First-principles data

| Crystal | Symmetry | Method | Result |
|---|---|---|---|
| C16H18N4S2 | P2_1/c | r2SCAN+rVV10 shifted to the HSE06 gap | zero-frequency electronic refractive index 1.81; optical dielectric constant 3.28; real part of the complex refractive index at 589 nm 1.87; long-wavelength birefringence 0.263; Δn at 589 nm 0.315; Abbe no. 17 |
| Rb2SrAg2H6 | R-3m | r2SCAN shifted to the HSE06 gap | zero-frequency electronic refractive index 1.87; optical dielectric constant 3.50; real part of the complex refractive index at 589 nm 1.96; long-wavelength birefringence 0.024; Δn at 589 nm 0.027; Abbe no. 13 |
| ZnPu2F8 | C2/m | r2SCAN shifted to the HSE06 gap | zero-frequency electronic refractive index 1.57; optical dielectric constant 2.46; real part of the complex refractive index at 589 nm 1.58; long-wavelength birefringence 0.032; Δn at 589 nm 0.032; Abbe no. 68 |
| La2NiGeO6 | P2_1/c | r2SCAN+U shifted to the HSE06 gap | zero-frequency electronic refractive index 2.08; optical dielectric constant 4.31; real part of the complex refractive index at 589 nm 2.11; long-wavelength birefringence 0.028; Δn at 589 nm 0.029; Abbe no. 41 |
| LaCuZnFeO6 | Pc | r2SCAN+U shifted to the HSE06 gap | zero-frequency electronic refractive index 3.17; optical dielectric constant 10.1; real part of the complex refractive index at 589 nm 3.76; long-wavelength birefringence 0.456; Δn at 589 nm 1.171; direct-transition absorption onset at α = 1 × 10⁴ cm⁻¹ 1.20 eV |
| RbLaF4 | Pnma | r2SCAN shifted to the HSE06 gap | zero-frequency electronic refractive index 1.52; optical dielectric constant 2.30; real part of the complex refractive index at 589 nm 1.52; long-wavelength birefringence 0.009; Δn at 589 nm 0.009; Abbe no. 100 |
| Tl6MnCl8 | Fm-3m | r2SCAN+U+rVV10 shifted to the HSE06 gap | zero-frequency electronic refractive index 1.97; optical dielectric constant 3.88; real part of the complex refractive index at 589 nm 2.05; Abbe no. 17; direct-transition absorption onset at α = 1 × 10⁴ cm⁻¹ 3.41 eV; calculated excess of the optical onset over the energy gap 0.19 eV |
| La2NTeF | I-4m2 | r2SCAN shifted to the HSE06 gap | zero-frequency electronic refractive index 2.59; optical dielectric constant 6.72; real part of the complex refractive index at 589 nm 2.82; long-wavelength birefringence 0.107; Δn at 589 nm 0.174; Abbe no. 7.5 |
| C16H14ClNO4 | P-1 | r2SCAN+rVV10 shifted to the HSE06 gap | zero-frequency electronic refractive index 1.79; optical dielectric constant 3.20; real part of the complex refractive index at 589 nm 1.86; long-wavelength birefringence 0.345; Δn at 589 nm 0.434; Abbe no. 11 |
| Tl2TcBrCl6 | P1 | r2SCAN+rVV10 shifted to the HSE06 gap | zero-frequency electronic refractive index 2.27; optical dielectric constant 5.17; real part of the complex refractive index at 589 nm 2.44; long-wavelength birefringence 0.120; Δn at 589 nm 0.847; direct-transition absorption onset at α = 1 × 10⁴ cm⁻¹ 1.79 eV |
| Co3OF5 | P2_1 | r2SCAN+U shifted to the HSE06 gap | zero-frequency electronic refractive index 1.80; optical dielectric constant 3.24; real part of the complex refractive index at 589 nm 1.90; long-wavelength birefringence 0.162; Δn at 589 nm 0.254; direct-transition absorption onset at α = 1 × 10⁴ cm⁻¹ 2.75 eV |
| C12H14CuN4O4 | P2_1 | r2SCAN+rVV10 shifted to the HSE06 gap | zero-frequency electronic refractive index 1.65; optical dielectric constant 2.73; real part of the complex refractive index at 589 nm 1.68; long-wavelength birefringence 0.092; Δn at 589 nm 0.096; Abbe no. 38 |
| KTmMgBr6 | P-31c | r2SCAN+rVV10 shifted to the HSE06 gap | zero-frequency electronic refractive index 1.76; optical dielectric constant 3.10; real part of the complex refractive index at 589 nm 1.79; long-wavelength birefringence 0.017; Δn at 589 nm 0.020; Abbe no. 34 |
| ordered Hg0.5Zn0.5I | Cmme | r2SCAN+rVV10 shifted to the HSE06 gap | zero-frequency electronic refractive index 2.21; optical dielectric constant 4.89; real part of the complex refractive index at 589 nm 2.33; long-wavelength birefringence 0.048; Δn at 589 nm 0.061; direct-transition absorption onset at α = 1 × 10⁴ cm⁻¹ 3.46 eV |
| ScInBr4 | C2/m | r2SCAN+rVV10 shifted to the HSE06 gap | zero-frequency electronic refractive index 2.15; optical dielectric constant 4.61; real part of the complex refractive index at 589 nm 2.29; long-wavelength birefringence 0.249; Δn at 589 nm 0.367; direct-transition absorption onset at α = 1 × 10⁴ cm⁻¹ 2.99 eV |
| Rb3BeCl5 | I4/mcm | r2SCAN+rVV10 shifted to the HSE06 gap | zero-frequency electronic refractive index 1.62; optical dielectric constant 2.63; real part of the complex refractive index at 589 nm 1.64; long-wavelength birefringence 0.001; Δn at 589 nm 0.001; Abbe no. 55 |
| CsKTl2Cl8 | I-4 | r2SCAN+rVV10 shifted to the HSE06 gap | zero-frequency electronic refractive index 1.76; optical dielectric constant 3.08; real part of the complex refractive index at 589 nm 1.81; long-wavelength birefringence 0.021; Δn at 589 nm 0.023; Abbe no. 20 |
| SrMnF4 | Cmcm | r2SCAN+U shifted to the HSE06 gap | zero-frequency electronic refractive index 1.46; optical dielectric constant 2.14; real part of the complex refractive index at 589 nm 1.47; long-wavelength birefringence 0.007; Δn at 589 nm 0.008; Abbe no. 74 |
| Bi3O4F | C2/c | r2SCAN shifted to the HSE06 gap with spin–orbit coupling | zero-frequency electronic refractive index 2.22; optical dielectric constant 4.94; real part of the complex refractive index at 589 nm 2.33; long-wavelength birefringence 0.082; Δn at 589 nm 0.100; Abbe no. 15 |
| NaGaO2 | R-3m | r2SCAN shifted to the HSE06 gap | zero-frequency electronic refractive index 1.78; optical dielectric constant 3.16; real part of the complex refractive index at 589 nm 1.80; long-wavelength birefringence 0.068; Δn at 589 nm 0.072; Abbe no. 49 |
| B2Cl4 | Pbca | r2SCAN+rVV10 shifted to the HSE06 gap | zero-frequency electronic refractive index 1.75; optical dielectric constant 3.05; real part of the complex refractive index at 589 nm 1.78; long-wavelength birefringence 0.146; Δn at 589 nm 0.153; Abbe no. 28 |
| Rb2TmYS4 | P2/m | r2SCAN+rVV10 shifted to the HSE06 gap | zero-frequency electronic refractive index 2.14; optical dielectric constant 4.59; real part of the complex refractive index at 589 nm 2.24; long-wavelength birefringence 0.078; Δn at 589 nm 0.098; Abbe no. 16 |
| TlMgPO4·6H2O | Pmn2_1 | r2SCAN+rVV10 shifted to the HSE06 gap | zero-frequency electronic refractive index 1.60; optical dielectric constant 2.56; real part of the complex refractive index at 589 nm 1.62; long-wavelength birefringence 0.006; Δn at 589 nm 0.006; Abbe no. 51 |
| BiPCl | C2/m | r2SCAN+rVV10 shifted to the HSE06 gap | zero-frequency electronic refractive index 3.10; optical dielectric constant 9.63; real part of the complex refractive index at 589 nm 3.72; long-wavelength birefringence 0.358; Δn at 589 nm 0.786; direct-transition absorption onset at α = 1 × 10⁴ cm⁻¹ 1.48 eV |